Calculated properties

InAs (F-43m) with Ca on 6.25% of the In sites (1.1×10²¹ cm⁻³), periodic array of neutral dopants, at the undoped r2SCAN+rVV10 lattice, no spin-orbit coupling | TASK on r²SCAN geometries (remark: the same calculation in HSE06 missed its lab check) | calculated ΔEg on doping (host-like band edges): 0.270 eV
aqueous [Pd(C2H4NO2)(OH)(H2O)], square planar, singlet, ligand bound by 1 amine N and 1 carboxyl O; ligand, in any protonation state: glycinate | B3LYP-D4/C-PCM with no outer waters | largest harmonic vibrational wave number ν̃: 3798 1/cm
decomposition of adsorbed RhO(CH2CHCH2) to adsorbed RhO and adsorbed CH2CHCH2 on the Rh(100) surface | optB88-vdW//rev-vdW-DF2 (remark: the same calculation in rev-vdW-DF2 missed its lab check) | reaction barrier measured from the adsorbed reactant: 0.29 eV
Ga on As's site near the interface of Al2O3 on cation-terminated In0.5Ga0.5As(001), 2.6 Å into the In0.5Ga0.5As from interface 1, the upper cation-terminated (001) face of In0.5Ga0.5As against Al2O3, at a site bonded to 2 Ga + 2 In | HISS (remark: one site in one model; shallow levels aren't counted; includes a wider rearrangement of the stack; its depth differs with its charge) | stable defect charge at EF − EV = 0, with EV that of In0.5Ga0.5As: 2 e | stable charge state at the CBM of In0.5Ga0.5As: 0.00 e
bare Ir(111), Cl atom (bonded to W; Cl-W 2.35 Å) of intact adsorbed WCl6, coverage 0.98 per nm² | r²SCAN on r²SCAN+rVV10 geometries (remark: at best metastable, as a reacted form is lower; a charge-transfer final state, so the main line may lie higher) | final-state Bader charge of Cl, including the core-hole charge: 0.03 e | adsorbate's uptake of Bader electrons in response to core ionisation (overstates the charge transfer): 0.92
In-Zn-O in the amorphous phase (In:Zn at. ratio 2:1), H atom (of a hydroxyl; nearest O at 0.983 and 1.99 Å; its O has Zn at 1.99 Å (which has 4 O), In at 2.30 Å (6 O), In at 2.46 Å (6 O)) at interstitial H (charge +1; as a hydroxyl; nearest metals Zn at 2.4 Å, Zn at 2.6 Å, In at 2.7 Å, In at 2.9 Å and In at 2.9 Å) | LAK on r²SCAN geometries (remark: such values missed their lab check, which had only other elements; a learned potential made the glass) | ²H quadrupolar coupling constant (C_Q): 0.241 MHz | EFG tensor asymmetry: 0.04
α-Al2O3, complex of a gallium dopant on an aluminum site and the copper interstitial, charge +1 | r²SCAN (remark: such values missed their lab check) | mean initial-state O 1s binding energy shift of 3 atoms at 1.7 Å from the defect centre, relative to the pristine crystal: 0.55 eV | mean initial-state O 1s binding energy shift of 3 atoms at 2.1 Å from the defect centre, relative to the pristine crystal: 0.74 eV | mean initial-state O 1s binding energy shift of 3 atoms at 3.5 Å from the defect centre, relative to the pristine crystal: 0.66 eV | mean initial-state O 1s binding energy shift of 3 atoms at 3.9 Å from the defect centre, relative to the pristine crystal: 0.74 eV
hydroxylated m-HfO2(001) slab with 7.6 bridge-bonded OH per nm² of surface, Zn atom (in C2H5Zn; bonded to C, and to 3 O of the surface) of the adsorbed product of the step O-H* + ZnEt2 → O-ZnEt* + C2H6, coverage 0.95 per nm² | r²SCAN on r²SCAN+rVV10 geometries (remark: the product may have lower forms) | ground-state Bader charge of Zn: 1.04 e | final-state Bader charge of Zn, including the core-hole charge: 1.62 e | adsorbate's uptake of Bader electrons in response to core ionisation (overstates the charge transfer): 0.23
4H-CSi, complex of a vanadium dopant on a silicon site and the hydrogen interstitial, 4H polytype, charge +2, on the Si site with 4 C at 1.88 to 1.89 Å, atom: V with 4 C at 1.89 to 2.06 Å, 1 H at 1.93 Å and 3 Si at 2.52 Å, part of the defect | HSE06 ΔSCF on r²SCAN geometries (remark: such values missed their lab check, which had only other elements) | core-level V 2p binding-energy shift relative to vanadium (V, not a vacancy) on Si's site at charge +1: 0.40 eV
isolated TiO2(110) slab of 12 cation layers cleaved from bulk anatase (I41/amd), with 3 H2O taken up on each face per 25 Å² cell | one-shot HSE06 on r²SCAN+rVV10 orbitals and geometries (remark: this method missed its lab check; some molecules are loosely bound and turn easily; sensitive to the arrangement of H; the k-mesh can miss a band edge) | ionization energy (IE) from the bulk VBM to the higher of the two faces' vacuum levels: 6.88 eV | IP (bulk VBM, lower-vacuum-level side): 6.82 eV
ordered Hf0.5Zr0.5O2 (space group Pc, no. 7), nitrogen dopant on an oxygen site, on the O site with 2 Hf + 2 Zr neighbours at a mean 2.19 Å, net spin 1 μB at charge +4 and 0 μB at charge +3 | r²SCAN (remark: it has rearranged away from the named sites; one charge is never the lowest (negative U); from an extrapolated curve; such values missed their lab check) | Franck–Condon shift dFC in charge state +4, from the geometry of charge state +3: 1.09 eV | dimensionless Huang–Rhys coupling constant S for the defect relaxing in charge state +4 from its charge +3 geometry: 29
In-Zn-O in the amorphous phase (In:Zn at. ratio 1:2), O atom (bonded to 2 In and 1 Zn; 3.22 Å from the defect) at an O vacancy holding one H (charge -1; as H on metal; the missing O was bonded to 3 In and 1 Zn; nearest metals In at 2.2 Å, In at 2.2 Å, Zn at 2.3 Å, In at 2.3 Å and In at 3.1 Å) | r²SCAN (remark: such values missed their lab check; a learned potential made the glass; it may ionize in a larger cell; metals trap two of the electrons, and in HSE06 such forms are almost never as stable as charge +1) | electric quadrupole coupling constant C_Q of the O-17 nucleus: 3.98 MHz | EFG tensor asymmetry: 0.35
the reaction SiF4* → SiF3* + F* on Si/Ti-terminated C54-TiSi2(131) (axes a < b < c) | rev-vdW-DF2 (remark: DFT didn't follow the whole path) | r(Si···F) of the scissile bond in the transition structure: 1.64 Å | imaginary frequency of the transition state (magnitude, rigid slab): 131 1/cm | net QTAIM charge on the adsorbate in the transition state: -0.24 e | ΔE_ZPE‡ for the forward reaction: -0.03 eV
Al(CH3)2Cl adsorbed on Al-terminated Al3Ti(110) precovered with 6.4 I per nm², 1.4 nm² cell | optB88-vdW//rev-vdW-DF2 (remark: the same calculation in rev-vdW-DF2 missed its lab check on clean surfaces; the surface itself rearranges; the layer rearranges into a lower form than its reference; an adsorbed state may be short-lived; an adsorbate has partly split; it binds differently on the clean surface) | coverage-induced change in adsorption energy from the clean surface (positive if weaker): 0.46 eV
GaN(10-10) facet whose top Ga atoms each carry one NH2 and whose top N atoms each carry one H, etch step *Ga + *NH2 + HF(g) + H2O(g) → *Ga-F + H2O(g) + NH3(g) (HF turning NH2 into NH3, with H2O as the proton's relay), 0.99 nm² cell | r²SCAN+rVV10 (remark: not checked against measurements; a better way to the gas may need less) | overall reaction barrier, taken as the greatest climb from any state to a later one on the energy profile including desorption: 0.99 eV
gas-phase dissociation IrCp(vtms) → Ir(vtms) + Cp, vtms: vinyltrimethylsilane | PBE0-D3(BJ)//ωB97X-D3(BJ) (remark: not checked against measurements) | bond dissociation energy at 0 K: 4.28 eV
diamond cubic Si (space group Fd-3m), Se on Si's site next to interstitial O, charge +1, spin 1/2, about Cs symmetry, nucleus: Si with 4 Si at 2.35 to 2.36 Å, 3.7 Å from the atom with the most spin, mean of 2 alike | DD-PBE0 on HSE06 geometries (remark: probably depends on the cell's size; the isotropic part lacks core polarization) | isotropic ²⁹Si hyperfine parameter A_iso: -18.3 MHz | b(²⁹Si) (A∥ = a + 2b): -0.87 MHz
pristine copper (111) substrate, C atom (bonded to 3 H and N; one of 6 alike) of intact adsorbed P(NMe2)3, coverage 1.14 per nm² | PBEsol ΔSCF on r²SCAN+rVV10 geometries (remark: not checked against measurements; the hole is probably overscreened in this small cell) | core-level C 1s binding-energy shift (relative to C bonded to 3 H and N in gaseous P(NMe2)3, after adding the adsorbate-free surface's work function): -0.49 eV
monoclinic O2Zr, complex of a scandium dopant on a zirconium site and a silicon dopant on a zirconium site, charge -1, C1 symmetry, local vibrational mode: the 2nd highest of 3 | PBEsol at r²SCAN's lattice (remark: its lab check passed, but had no case like this) | ν_harm: 840 1/cm
an O vacancy with added H near the interface of Al2O3 on In-terminated InAs(001), 0.4 Å into the amorphous Al2O3 from interface 1, the upper cation-terminated (001) face of InAs against Al2O3 | HSE06 (remark: one site in one model; includes a wider rearrangement of the stack; a lower structure may be missing; not checked against measurements) | Eb (>0 bound) vs. interstitial H at 4.5 Å in a-Al2O3, EF at mid-gap of InAs: -1.33 eV | binding energy of H relative to an interstitial H 4.5 Å into the amorphous Al2O3, EF at the conduction-band minimum of InAs (positive = bound): -1.08 eV
gaseous GeCl4(py), name: tetrachloro(pyridine)germanium | G0W0@ωB97X-D3(BJ)//ωB97X-D3(BJ) | binding energy of occupied level 13 counted down from the HOMO, degenerate levels counted once: 15.3 eV | binding energy of occupied level 14 counted down from the HOMO, degenerate levels counted once: 15.7 eV | binding energy of occupied level 15 counted down from the HOMO, degenerate levels counted once: 16.9 eV | binding energy of occupied level 16 counted down from the HOMO, degenerate levels counted once: 17.1 eV | binding energy of occupied level 17 counted down from the HOMO, degenerate levels counted once: 17.7 eV | binding energy of occupied level 18 counted down from the HOMO, degenerate levels counted once: 18.7 eV
HfO2 on (0001) GaN, N atom (bonded to 4 Ga at 1.91 to 2.00 Å; 2.0 Å from the defect's centre; 1.5 Å into the GaN from the interface at the Ga face (0001) of GaN) at a Ga dangling bond (backed by three N) (charge 0; spin moment 1 μB; 0.7 Å into the GaN from the interface at the Ga face (0001) of GaN) in a stack | HSE06 (remark: one small model of the interface) | ground-state intrinsic atomic orbital (IAO) charge on the nitrogen atom: -0.85 e
Hf0.5Zr0.5O2 on Si(001) with an interfacial SiO2 layer, O atom (bonded to 1 Si at 1.63 Å and 1 Zr at 1.94 Å with an angle of 130°; 3.1 Å from the defect's centre; 2.2 Å into the amorphous SiO2 from the SiO2/Hf0.5Zr0.5O2 interface nearest the channel's lower face) at interstitial H (charge -1; 2.5 Å into the amorphous SiO2 from the SiO2/Hf0.5Zr0.5O2 interface nearest the channel's lower face) in a stack | HSE06 (remark: one small model of the interface; atoms move off their sites) | ground-state intrinsic atomic orbital (IAO) charge on the oxygen atom: -0.82 e
N on O's site near the interface of Al2O3 on Al0.25Ga0.75N(0001), 2.8 Å into the amorphous Al2O3 from interface 1, the Ga face, (0001), of Al0.25Ga0.75N against Al2O3, at a site bonded to 4 Al | TASK (remark: one site in one model; a metastable level in HSE06; the glass itself may hold the carrier; the same calculation in HSE06 missed its lab check) | Fermi level position above the Al0.25Ga0.75N VBM where the stable charge state changes between 0 and -1: 0.20 eV